First-principles data

tetragonal LiTa₃Ir₄Sb₄ (I-42m) | r2SCAN+SOC | valence spin splitting: 12 meV | valence spin splitting coefficient α: 0.41 eV Å | conduction spin splitting: 5 meV | conduction spin splitting coefficient α: 0.15 eV Å
Rb2PbCl2F4 (I4/mmm) | r2SCAN+SOC | valence spin splitting: 0.00 meV | valence spin splitting coefficient α: 0.00 eV Å | conduction spin splitting: 0.00 meV | conduction spin splitting coefficient α: 0.00 eV Å
Rb2GeOSe2 (P-1) | r2SCAN+SOC | valence spin splitting: 0.00 meV | valence spin splitting coefficient α: 0.00 eV Å | conduction spin splitting: 0.00 meV | conduction spin splitting coefficient α: 0.00 eV Å
monoclinic K₂Hg₂(SO₃)Cl₄ (P2₁/m) | r2SCAN+SOC | valence spin splitting: 0.00 meV | valence spin splitting coefficient α: 0.00 eV Å | conduction spin splitting: 0.00 meV | conduction spin splitting coefficient α: 0.00 eV Å
orthorhombic CaTi₂SnO₆ (Amm2) | r2SCAN+SOC | valence spin splitting: 0.00 meV | conduction spin splitting: 0.00 meV
monoclinic Rb₂PaF₇ (C2/c) | r2SCAN+SOC | valence spin splitting: 0.00 meV | valence spin splitting coefficient α: 0.00 eV Å | conduction spin splitting: 0.00 meV | conduction spin splitting coefficient α: 0.00 eV Å
C11H10BrN3O (P-1) | r2SCAN+SOC | valence spin splitting: 0.00 meV | valence spin splitting coefficient α: 0.00 eV Å | conduction spin splitting: 0.00 meV | conduction spin splitting coefficient α: 0.00 eV Å
orthorhombic CsTlPb₂Cl₆ (Amm2) | r2SCAN+SOC | valence spin splitting: 0.00 meV | valence spin splitting coefficient α: 0.08 eV Å | conduction spin splitting: 39 meV | conduction spin splitting coefficient α: 0.55 eV Å
trigonal PbPa₂O₆ (P-3m1) | r2SCAN+SOC | valence spin splitting: 0.00 meV | valence spin splitting coefficient α: 0.00 eV Å | conduction spin splitting: 0.00 meV | conduction spin splitting coefficient α: 0.00 eV Å
K2Te2 (P-62m) | r2SCAN+SOC | valence spin splitting: 0.00 meV | conduction spin splitting: 0.00 meV
monoclinic CsRbAu₂ZrTe₄ (P2) | r2SCAN+SOC | valence spin splitting: 10 meV | valence spin splitting coefficient α: 0.29 eV Å | conduction spin splitting: 20 meV | conduction spin splitting coefficient α: 0.48 eV Å
hannayite ((NH₄)₂Mg₃(HPO₄)₄·8H₂O) | r2SCAN+SOC | valence spin splitting: 0.00 meV | valence spin splitting coefficient α: 0.00 eV Å | conduction spin splitting: 0.00 meV | conduction spin splitting coefficient α: 0.00 eV Å